Computed values

r²SCAN+rVV10 gives the reaction Ga-O-H* + HfCl4 → Ga-O-HfCl3* + HCl (next cycle's ligand exchange; following O-H* + GaMe3 → O-GaMe2* + CH4 and then O-GaMe2* + H2O → O-GaMe(OH)* + CH4 and then O-GaMe(OH)* + H2O → O-Ga(OH)2* + CH4; the grafted Ga is bonded to one O and one OH of the surface) on α-cristobalite SiO2(101) with 4.9 single silanols per nm² (1.63 nm² cell) a d(Hf-O) of the new bond, product of 1.89 Å.

r²SCAN predicts that an O atom (bonded to 3 In; 3.95 Å from the defect) at an O vacancy (charge +2; the missing O was bonded to 1 In and 2 Ga; nearest metals In at 2.2 Å, Ga at 2.2 Å, Ga at 2.3 Å, In at 3.4 Å and Zn at 3.4 Å) in amorphous indium gallium zinc oxide with an atomic ratio of In:Ga:Zn = 2:3:1 (remark: such values missed their lab check; a learned potential made the glass) has a ¹⁷O NMR quadrupolar coupling parameter C_Q of 5.33 MHz and a quadrupolar asymmetry of 0.61.